Calculated properties

O5Pb3Te [Cmc2_1] by r2SCAN+rVV10 → hull distance 4 meV atom⁻¹, E_coh 4.17 eV/atom, D_calc 8.14 g/cm^3, formation energy E_f calculated with spin–orbit coupling (SOC) -1.180 eV/atom [measured: O5Pb3Te (cubic): density 6.48 g/cm³ (powder)]
Al2PrSi2 [P-3m1] by r²SCAN → compression modulus 80 GPa
AsO8VY2 [I-4m2] by r2SCAN shifted to the HSE06 gap → refractive index for 589 nm light polarised normal to the c axis 1.89, c-axis refractive index at 589 nm 2.04
RhSc6Sn2 [P-62m] by r²SCAN → Sc 3d partial density of states at the Fermi level per eV per Sc atom 0.75, Rh 4d partial density of states at the Fermi level per eV per Rh atom 0.20, Sn 5s partial density of states at the Fermi level per eV per Sn atom 0.011, Sn 5p partial density of states at the Fermi level per eV per Sn atom 0.24
K2Li2S4Zr [C2/m] by r²SCAN → m_h* along b 0.41 m₀, hole effective mass m_h* at 2° from [100] 1.5 m₀
AlMnO5P [P2_1/c] by r2SCAN+U → ΔH_f -2.8 eV/atom
Ba2Ag6In [P-3m1] by r²SCAN → Ba 5d partial density of states at the Fermi level per eV per Ba atom 0.67, Ag 4d partial density of states at the Fermi level per eV per Ag atom 0.039, In 5s partial density of states at the Fermi level per eV per In atom 0.089, In 5p partial density of states at the Fermi level per eV per In atom 0.76
O6PtTaZn [P4_2nm] by r²SCAN → cell volume per atom 11 Å³/atom
Al2GaNi3 [P4/mmm] by r²SCAN → unsigned quadrupole coupling constant (QCC) of Al 0.725 MHz, max. NQR freq. (Al) 0.217 MHz
AsC2V4Zn [P-6m2] by r²SCAN → plasma energy ħω_p 2.55 eV, rms electron group velocity at E_F 2.46 ×10⁵ m/s, ρλ 20.4 ×10⁻¹⁶ Ω m², smallest principal plasma frequency 2.44 eV, Drude plasma energy (maximum over directions) 2.77 eV, product of resistivity and electron mean free path along the most favourable axis 18.3 ×10⁻¹⁶ Ω m²
FeNi5Zn4 [P4/mmm] by r²SCAN → real part of the dielectric function at 633 nm -7.9, imaginary permittivity ε″ at 633 nm 16
AgAlBr2Cl2 [P1] by r2SCAN+rVV10 shifted to the HSE06 gap → static refractive index n(0) 1.76, electronic contribution to the dielectric constant 3.11, n at 589 nm 1.79, static electronic birefringence 0.037, Δn at 589 nm 0.041, Abbe number 37
RaN2 [C2/c] by r²SCAN → DOS at the Fermi level (SOC included) 0.16 per eV per atom
Tl4Bi3SbSe8 [R-3m] by r2SCAN+rVV10 → average Bader volume of Tl 30.2 Å3, average Bader volume of Bi 24.0 Å3, average Bader volume of Sb 22.9 Å3, average Bader volume of Se 31.4 Å3
CoGa4Pt3Y2 [P-4m2] by r²SCAN → average Y Bader charge 1.84 e, average Co Bader charge -0.19 e, average Pt Bader charge -1.59 e, average Ga Bader charge 0.32 e
Mn2O6V [P4_2/mnm] by r2SCAN+U → m*_DOS (electrons) 0.78 m₀, effective conduction band density of states (300 K) 1.7e+19 cm⁻³, splitting between the lowest CB and the next like-spin CB 0.17 eV, absolute energy difference between the majority- and minority-spin conduction band edges 1.25 eV, hole effective mass 2.8 m₀, hole DOS effective mass 10 m₀